First-principles data

Formula, Space group, Case, Theory, Remark, Result
rhombohedral In₃Ga₂AsSb₄, R3m, -, DFT-PBEsol, -, density of states within about 0.4 eV of the Fermi level 0.091 states/eV per atom
trigonal MoSTe, P3m1, -, PBE+D3(BJ), -, density of states within about 0.4 eV of the Fermi level 0.114 states/eV per atom
Ti5AlSiC3, R3m, -, MS2, -, density of states within about 0.4 eV of the Fermi level 0.315 states/eV per atom
Hf2TiCN2, P-3m1, -, TPSS, -, density of states within about 0.4 eV of the Fermi level 0.334 states/eV per atom
VNbC2, P-6m2, "N substituting for C, 1 in 18", DFT (r2SCAN), -, density of states within about 0.4 eV of the Fermi level 0.505 states/eV per atom; spin polarisation near the Fermi level 6.49 %; largest spin moment on one atom 0.675 μB
rhombohedral AgSnSe₂, R-3m, "Cl_Se, substitution level 1/14", DFT-PBE, -, density of states within about 0.4 eV of the Fermi level 0.291 states/eV per atom
hexagonal Ta₃Co₃Ge₂Si, P-62m, -, revPBE, "doubtful: the average over energy may be far from the value at the Fermi level itself, and can even change the other way", density of states within about 0.4 eV of the Fermi level 0.753 states/eV per atom
hexagonal WN, P6₃mc, "(10-10) slab, 5.1 Å thin film", rev-vdW-DF2, -, density of states within about 0.4 eV of the Fermi level 0.800 states/eV per atom
tetragonal LiFeP, P4/nmm, "Li_Fe×, cell size N_atoms = 24", DFT-PBE, "doubtful: the average over energy may be far from the value at the Fermi level itself, and can even change the other way", density of states within about 0.4 eV of the Fermi level 0.467 states/eV per atom
trigonal TiNbAlC, P-3m1, "Zr_Nb, 25% Zr-doped", DFT-PBE, -, density of states within about 0.4 eV of the Fermi level 0.363 states/eV per atom
monoclinic SnGe₇Si₂, Cm, "As_Ge (site 4 of 7), substitution level 1/21", GFN1-xTB (tight binding), -, density of states within about 0.4 eV of the Fermi level 0.147 states/eV per atom
GeSiCSn, R3m, -, DFT (r2SCAN), -, density of states within about 0.4 eV of the Fermi level 0.035 states/eV per atom